Computed values

Within rev-vdW-DF2, the band of the bend of OH bonded to Hf (mixed with the torsion of OH bonded to Si; one mode per cell) at the reacting site after the step Hf-O-H* + ZrCl4 → Hf-O-ZrCl3* + HCl (earlier: HfCl4 binds at O-H and loses Cl as HCl, then H2O replaces the grafted group's Cl with OH, releasing HCl (three times)) on α-cristobalite SiO2(101) with 4.9 single silanols per nm² (1.6 nm² cell) (remark: such values missed their lab check in r2SCAN+rVV10; the product may have lower forms) is found to have a ν̃_harm of 468 cm⁻¹.